DFT (r2SCAN) run on Fe3As in P63/mmc finished: ΔHf = -0.02 eV atom⁻¹
DFT (r2SCAN) run on CaMn2Co5 in R3m finished: ΔHf = -0.05 eV atom⁻¹
r2SCAN+U run on VNb2O4 in P1 finished: ΔHf = -2.49 eV atom⁻¹
DFT (r2SCAN) run on CuFeNaAsTe in P3m1 finished: ΔHf = -0.33 eV atom⁻¹
DFT (r2SCAN) run on Ga6Cu6Ba in P4/mbm finished: ΔHf = -0.21 eV atom⁻¹
r2SCAN+rVV10 run on MoCuS2 in P-3 finished: ΔHf = -0.66 eV atom⁻¹
DFT (r2SCAN) run on Cu2Ti2O5 in C2/m finished: ΔHf = -2.15 eV atom⁻¹
DFT (r2SCAN) run on GdBaO in P4/nmm finished: ΔHf = -2.02 eV atom⁻¹
DFT (r2SCAN) run on Au2Mo4Ca in Imma finished: ΔHf = -0.23 eV atom⁻¹
r2SCAN+rVV10 run on Si2Bi2Se in P21/m finished: ΔHf = -0.10 eV atom⁻¹
DFT (r2SCAN) run on TiHfLa3LiO9 in P3c1 finished: ΔHf = -3.54 eV atom⁻¹
r2SCAN+U run on FeSrP2O7 in P21/c finished: ΔHf = -2.69 eV atom⁻¹